Relaxed structures from a DFT study of these cases:
- C on Si's site with added H near the interface of SiO2 on the polar faces of 4H-SiC
- C on Si's site near the interface of SiO2 on the polar faces of 4H-SiC

They can include metastable forms and reference structures, such as a clean host or a free molecule. Learned potentials proposed many of the starting structures, and made any amorphous part.

A periodic cell (C92H8O63Si119, charge -1, net moment 1 μB), relaxed in r2SCAN:
282
Lattice="11.0972 0 0 -0.4268 11.089 0 -0.8096 0.6209 25.9901" pbc="T T T"
C 4.054 4.634 0.497
C 4.927 1.634 0.641
C 3.161 7.622 0.611
C 7.957 1.039 0.729
C 0.966 5.299 0.72
C 6.151 6.861 0.688
C 8.27 9.025 0.692
C 2.312 10.559 0.749
C 10.845 0.11 0.753
C 1.881 2.381 0.752
C 10.01 3.05 0.777
C 7.029 3.888 0.767
C 9.179 6.065 0.804
C 0.177 8.287 0.792
C 5.298 9.815 0.773
Si 3.621 2.898 1.23
Si 2.748 5.851 1.166
Si 6.593 2.174 1.342
Si 5.733 5.128 1.286
Si 7.848 7.319 1.343
Si 4.87 8.083 1.322
Si 1.89 8.816 1.333
Si 7.028 10.319 1.265
Si 1.454 0.661 1.372
Si 0.601 3.578 1.38
Si 8.734 4.316 1.384
Si -0.23 6.583 1.429
Si 9.977 9.498 1.369
Si 4.029 11.041 1.355
Si 9.629 1.364 1.49
C 2.747 5.842 3.119
C 6.593 2.151 3.227
C 3.617 2.899 3.156
C 5.726 5.11 3.185
C 7.873 7.317 3.224
C 4.874 8.07 3.205
C 1.902 8.803 3.22
C 9.997 9.521 3.249
C 7.032 10.312 3.184
C 4.032 11.036 3.231
C 1.464 0.669 3.25
C 9.599 1.389 3.323
C 0.615 3.609 3.256
C 8.733 4.355 3.256
C -0.225 6.57 3.28
Si 5.308 3.386 3.839
Si 2.336 4.125 3.822
Si 4.446 6.339 3.82
Si 1.493 7.071 3.849
Si 6.59 8.569 3.83
Si 6.169 0.43 3.857
Si 3.182 1.178 3.851
Si 0.207 1.896 3.92
Si 8.297 2.633 3.891
Si 10.442 4.843 3.893
Si 7.436 5.593 3.852
Si 9.579 7.803 3.884
Si 3.604 9.306 3.858
Si 0.617 10.025 3.873
Si 8.725 10.752 3.896
C 6.17 0.421 5.746
C 3.184 1.174 5.747
C 5.313 3.38 5.737
C 2.339 4.125 5.733
C 7.442 5.595 5.741
C 4.454 6.34 5.721
C 1.49 7.073 5.743
C 6.592 8.565 5.726
C 3.607 9.305 5.748
C 0.199 1.899 5.792
C 8.297 2.635 5.77
C 10.44 4.85 5.77
C 9.585 7.808 5.762
C 0.624 10.03 5.762
C 8.727 10.76 5.774
Si 1.483 0.669 6.4
Si 9.579 1.401 6.4
Si 6.587 2.142 6.387
Si 3.613 2.892 6.386
Si 0.634 3.629 6.395
Si 8.727 4.363 6.388
Si 5.732 5.107 6.366
Si 2.761 5.845 6.383
Si -0.221 6.579 6.381
Si 7.868 7.325 6.365
Si 4.884 8.067 6.364
Si 1.908 8.798 6.389
Si 10.015 9.533 6.394
Si 7.016 10.281 6.389
Si 4.037 11.029 6.386
C 5.732 5.106 8.246
C 7.868 7.333 8.235
C 4.889 8.067 8.248
C 1.484 0.672 8.28
C 9.579 1.403 8.273
C 6.587 2.135 8.268
C 3.616 2.886 8.277
C 0.637 3.63 8.274
C 8.73 4.364 8.262
C 2.759 5.847 8.274
C -0.219 6.583 8.257
C 1.911 8.799 8.275
C 10.021 9.539 8.268
C 7.016 10.285 8.269
C 4.037 11.028 8.277
Si 7.874 0.917 8.929
Si 4.89 1.657 8.948
Si 1.914 2.401 8.926
Si 10.026 3.124 8.9
Si 7.006 3.862 8.876
Si 4.03 4.61 8.916
Si 1.053 5.353 8.924
Si 9.157 6.111 8.867
Si 6.164 6.834 8.879
Si 3.197 7.57 8.919
Si 0.202 8.301 8.911
Si 8.305 9.055 8.886
Si 5.311 9.787 8.908
Si 2.336 10.527 8.916
Si -0.656 11.27 8.908
C 6.999 3.853 10.735
C 9.147 6.126 10.728
C 7.879 0.913 10.836
C 1.918 2.405 10.816
C 10.028 3.122 10.774
C 4.028 4.611 10.807
C 1.054 5.353 10.824
C 6.161 6.833 10.755
C 3.212 7.576 10.824
C 0.205 8.291 10.799
C 8.311 9.064 10.755
C 5.313 9.789 10.796
C 2.336 10.528 10.799
C -0.653 11.276 10.786
C 4.896 1.656 10.875
Si 8.713 4.384 11.275
Si 1.48 0.679 11.416
Si 5.756 5.1 11.387
Si -0.26 6.557 11.439
Si 7.853 7.346 11.377
Si 1.914 8.802 11.427
Si 10.026 9.545 11.392
Si 7.021 10.257 11.427
Si 9.592 1.411 11.464
Si 6.626 2.158 11.5
Si 3.609 2.904 11.502
Si 0.624 3.624 11.465
Si 2.769 5.856 11.461
Si 4.933 8.073 11.462
Si 4.033 11.001 11.478
C 8.67 4.437 13.036
C 5.757 5.088 13.233
C 7.762 7.475 13.242
C 1.485 0.681 13.27
C -0.309 6.526 13.339
C 1.931 8.798 13.297
C 10.046 9.544 13.261
C 6.992 10.118 13.316
C 9.583 1.394 13.379
C 6.663 2.14 13.439
C 0.621 3.623 13.36
C 2.796 5.902 13.363
C 5.109 8.115 13.409
C 4.032 10.982 13.395
C 3.61 2.922 13.458
Si 9.544 7.82 13.825
C 6.688 8.568 13.815
Si 7.481 5.629 13.861
Si 4.592 6.346 13.924
Si 1.411 7.091 13.905
Si 0.649 10.043 13.883
Si 8.719 10.729 13.89
Si 6.185 0.369 13.977
Si 3.174 1.152 13.954
Si 0.203 1.89 14.002
Si 8.46 2.85 14.016
Si 5.38 3.408 13.967
Si 2.277 4.204 14.02
Si 10.245 4.712 13.974
Si 3.638 9.219 14.037
C 9.396 3.778 15.33
O 6.835 8.565 15.266
H 1.264 7.181 15.352
O 9.426 7.925 15.452
O 0.701 10.19 15.535
O 8.648 10.482 15.526
O 2.98 1.023 15.588
O 5.522 3.638 15.6
O 2.009 4.475 15.644
O 4.764 6.182 15.558
O 5.613 11.433 15.596
O 0.438 1.625 15.657
O 3.365 8.931 15.655
Si 8.291 8.954 15.986
Si 1.553 0.534 16.205
H 9.751 3.529 16.318
Si 5.209 4.94 16.509
H 10.356 1.658 17.086
Si 2.411 5.125 17.079
O 2.417 6.744 17.098
Si 3.081 8.227 17.102
Si 6.183 0.681 17.151
O 7.405 1.718 17.325
O 3.895 4.579 17.402
O 8.418 8.857 17.57
O 4.844 1.404 17.737
O 6.265 5.311 17.675
O 4.524 8.117 17.814
O 1.241 11.511 17.812
O 6.012 10.351 17.911
O 9.979 1.474 17.96
O 2.113 9.112 18.065
O 1.51 4.568 18.311
Si 8.567 2.109 18.372
O 8.682 3.724 18.538
O 8.885 6.454 18.685
Si 5.518 9.017 18.694
Si 8.281 7.944 18.887
Si 1.481 10.334 18.92
Si 4.544 2.188 19.124
O 6.69 8.013 19.182
O 2.986 2.585 19.281
Si 5.857 5.016 19.251
O 5.49 3.449 19.375
Si 8.66 5.045 19.468
Si 1.877 3.693 19.634
O 0.054 10.029 19.605
O 8.122 1.413 19.773
H 4.792 5.876 19.758
O 4.763 9.513 20.02
O 9.033 8.621 20.136
O 0.517 2.993 20.175
O 7.197 5.194 20.151
O 2.465 10.691 20.183
O 4.962 1.146 20.284
O 9.779 4.86 20.622
Si 10.067 9.687 20.747
Si 4.018 10.765 20.683
O 2.425 4.635 20.872
Si 8.653 1.148 21.263
Si -0.535 3.595 21.265
O 9.236 10.966 21.296
O 9.513 2.458 21.706
O 1.045 6.687 21.736
O -0.273 8.993 22.008
O 7.343 0.922 22.216
Si 1.637 5.234 22.161
O 4.489 10.684 22.236
O 0.389 4.211 22.476
Si 0.18 7.633 22.723
Si 5.611 11.525 23.066
O 9.959 6.79 23.191
O 2.511 5.503 23.502
O 5.223 1.578 23.841
O 1.129 7.937 24.01
O 8.829 4.46 24.095
O 4.098 3.701 24.218
O 9.767 2.034 24.309
O 5.066 5.99 24.3
O 3.925 8.18 24.256
O 6.67 8.244 24.271
O 2.385 10.12 24.329
O 8.699 10.379 24.325
O 6.147 10.647 24.302
O -0.006 11.233 24.326
O 2.616 1.584 24.361
Si 9.588 5.877 24.464
Si 3.664 5.177 24.599
Si 4.069 2.207 24.75
Si 2.429 8.56 24.749
Si 5.311 7.512 24.811
Si 7.307 9.67 24.83
Si 1.494 11.32 24.899
Si 9.627 11.626 24.879
Si 8.798 3.121 25.04
O 7.448 2.136 25.32
O -0.094 5.67 25.277
O 8.546 6.765 25.345
H 0.99 3.016 25.647
H 6.252 4.497 25.663
H -0.653 8.859 25.687
H 4.457 10.448 25.671
